- wurtzite GaN, substitutional Li impurity at the Ga site neighboring F at an interstitial site, charge -2, spin 1/2, about Cs symmetry, nucleus: Ga with 4 N at 1.93 to 1.98 Å, 1.93 Å from the atom with the most spin, mean of 2 alike: HSE06 ⁶⁹Ga quadrupole coupling constant 20.3 MHz, η<sub>EFG</sub> 0.74, integrated spin magnetization in the atom's Voronoi volume -0.007 electrons, N<sub>s</sub>↑ − N<sub>s</sub>↓ in the atom's PAW sphere -0.005 electrons, p contribution to the site's PAW-sphere spin magnetisation -0.010 electrons, N<sub>d</sub>↑ − N<sub>d</sub>↓ in the atom's PAW sphere 0.004 electrons